Simulation summary

1. TaRu$_2$RhAl$_2$ (P4mm, tetragonal): WC density of electronic states g(E) within roughly 0.2 eV on either side of the Fermi level 0.460 states/eV per atom
2. TiTe$_3$ (P2$_1$/m, monoclinic), P = 2 GPa: r2SCAN+rVV10 density of electronic states g(E) within roughly 0.2 eV on either side of the Fermi level 0.329 states/eV per atom
3. SrAg$_5$ (F$\bar{4}$3m, cubic): mBEEF density of electronic states g(E) within roughly 0.2 eV on either side of the Fermi level 0.442 states/eV per atom
4. ordered PbGe$_{0.5}$Sn$_{0.5}$ (R$\bar{3}$m, rhombohedral): rev-vdW-DF2 density of electronic states g(E) within roughly 0.2 eV on either side of the Fermi level 0.230 states/eV per atom
5. Al$_3$NAs$_2$ (Imm2, orthorhombic): optB88-vdW density of electronic states g(E) within roughly 0.2 eV on either side of the Fermi level 0.021 states/eV per atom
6. Zr$_5$C$_2$N$_3$ (P$\bar{6}$m2, hexagonal), constrained to the Nb$_5$C$_2$N$_3$ lattice: DFT (r2SCAN) density of electronic states g(E) within roughly 0.2 eV on either side of the Fermi level 0.409 states/eV per atom
7. half-Heusler VCoSb, P = 2.5 GPa: PBEsol+SOC density of electronic states g(E) within roughly 0.2 eV on either side of the Fermi level 1.258 states/eV per atom, largest local spin magnetic moment μ$_{spin}$ 1.079 μB, maximum absolute local orbital moment 0.015 μB
8. SrPdNiZn (R3m): DFT (r2SCAN) density of electronic states g(E) within roughly 0.2 eV on either side of the Fermi level 0.609 states/eV per atom, avg. Fermi velocity v$_F$ 4.562 10⁵ m/s, direction-averaged Drude plasma frequency 4.638 eV, ħω_p,ab 5.282 eV, Drude plasma frequency for light polarized along c 2.955 eV, orientationally averaged ρλ figure of merit 13.92 10⁻¹⁶ Ω m²